According to DFT-PBEsol, a (100) slab of MgTl2SiSe4 (I-42m, No. 121) (11.9 Å thick layer) has an E_vac − E_CBM of 4.91 eV.
At the TASK level, an ultrathin sheet of Li2H6PtO6 (P-3, No. 147) (1L) shows an E_vac − E_CBM of 0.82 eV.
According to DFT-HSE06, TiSn7O16 (C2, No. 5) has a V/N of 11.6 Å^3/atom.
At the MACE-MPA-0 (machine-learned potential) level, a (110) slab of Fe4CoPt2Ni (P4mm, No. 99) (5.7 Å thick layer) shows a surface energy per unit area of 2.10 J m⁻².
At the DFT (LDA) level, the neutral point defect Mo_Te (site 2 of 4) in molybdenum ditelluride (P-6m2, No. 187) (simulation box of 48 atoms) (remark: doubtful) shows a net spin magnetization integrated over the cell of 0.000 μB and a largest atomic spin magnetic moment of 0.000 μB.
According to SG4, a (100) slab of ordered Sb2Se0.5Te2.5 (Imm2, No. 44) (8.7 Å thick layer) has an E_vac − EF of 4.09 eV.
At the r2SCAN+rVV10 level, the point defect P_N in HgCoC4N4Se4 (P1, No. 1) (1 out of 8) shows a net spin magnetization integrated over the cell of 6 μB and a largest atomic spin magnetic moment of 2.480 μB.
At the DFT-PBEsol level, the point defect Mn_Co in Ti2MoCo (P4/mmm, No. 123) (1 out of 8) shows a ΔE_sub of 0.49 eV.
At the DFT-HSE06 level, the neutral point defect Se_i in Sc8Se3S4 (C2/m, No. 12) (simulation box of 30 atoms) shows a N(E) within ~0.4 eV of EF of 0.388 states/eV per atom.
According to DFT-r2SCAN, Mg2GeSi2O8 (C2/m) has an E_f of -2.71 eV/atom.
At the r2SCAN-L level, Rh substituting for Lu in LuTaO4 (P2/c) (1 in 4) (remark: doubtful: it includes the strain energy of another functional's geometry) shows a ΔE_sub of 8.18 eV.
At the DFT-HSE06 level, a (010) slab of RuCo2Ni2Al5 (Amm2, No. 38) (6.0 Å thick layer) (remark: doubtful) shows an E_vac − EF of 4.71 eV.